Simulation summary

At the rev-vdW-DF2 level, the dissociation of adsorbed RhO(CH2CHCHCH2) into adsorbed Rh(CH2CHCHCH2) and O on Rh(100) (remark: this method missed its lab check) shows a barrier height from the adsorbed reactant to the transition state of 0.21 eV.